Calculated properties

Formula & Space group & Case & Functional & Remark & Result \\
\hline
VNi₇ & Fm3̄m, no. 225 & - & r2SCAN+rVV10 & doubtful & DOS within ~0.4 eV of E_F 1.068 states/eV per atom; spin polarization near the Fermi level -60.06 %; largest local magnetic moment (spin contribution) 0.968 μB \\
TaNbVO6 & Cm & - & r²SCAN & - & largest local magnetic moment (spin contribution) 2.598 μB; energy relative to the composition-weighted average of Ta₂VO₆ and Nb₂VO₆ in their C2/m forms -0.628 meV per atom \\
SrPtGa₃ & Cmcm, no. 63 & - & GGA-PBEsol & - & DOS within ~0.2 eV of E_F 0.306 states/eV per atom; arithmetic mean of the Voigt and Reuss shear moduli 39.17 GPa; E_VRH 101.1 GPa; ν_VRH 0.290; speed of sound (longitudinal, polycrystalline) 4.002 km s⁻¹; polycrystalline shear wave velocity 2.175 km s⁻¹ \\
HfNb₅Mn₄Ru₂ & Imm2, no. 44 & middle dopant pair & r²SCAN & - & DOS within ~0.4 eV of E_F 0.430 states/eV per atom; pair binding energy (negative = bound) -0.231 eV \\
zinc-blende titanium carbide & - & - & LDA & - & calculated max. energy gap near E_F 0.369 eV; calculated energy of the lowest unoccupied state relative to the highest occupied state 0.369 eV \\
MoWB & P4/mbm, no. 127 & - & r²SCAN & - & heat of formation -0.3 eV/atom \\
tantalum disulfide & - & N dopant on a S site in a sheet, N doping level: 4.17% & r²SCAN & - & out-of-plane distance between the outermost atoms 3.209 angstrom; avg. dopant–NN distance (3 neighbors) 2.000 angstrom; relative change in area per atom 0.085 % \\
silver(II) fluoride & - & film, in (010) orientation,, around 11 Å in thickness & LDA & - & work function 7.4 eV \\
CoPt & R3m, no. 160 & (112̄0) facet, thickness t = 6.7 Å & GGA-PBEsol & - & work function 4.9 eV \\
ordered W₀.₇₅Mo₀.₂₅Si₂ & P4/mmm, no. 123 & neutral W vacancy (site 1 of 2), 48-atom supercell, referenced to the pure elements & r²SCAN & - & formation energy E_f 3.8 eV \\
InAl2Ga3Se5S & Cm & - & LDA & doubtful: it includes the strain energy of another functional's geometry & heat of formation -0.6 eV/atom \\
Ti7Nb3 & C2/m & (100) surface, 13.0 Å film & r²SCAN & - & DOS within ~0.2 eV of E_F 1.533 states/eV per atom \\
ZnAlGaSe2S2 & P222 & - & HSE & doubtful: it includes the strain energy of another functional's geometry & energy relative to the composition-weighted average of ZnGa₂Se₂S₂ and ZnAl₂Se₂S₂ in their P4̄2m forms 1.102 meV per atom \\
Ga₄AlN₂P₃ & R3m, no. 160 & (112̄0) facet, thickness t = 7.2 Å & r2SCAN+SOC & - & ionisation energy 5.6 eV \\
Fe₁₃Sn₃ & Pm3̄m, no. 221 & - & PET-OMat-S (machine-learned potential) & - & volume 13 Å^3/atom \\
MnSeF & P3m1, no. 156 & nanosheet, 2 layers thick & rVV10 & - & cleaving energy 0.4 J/m2 \\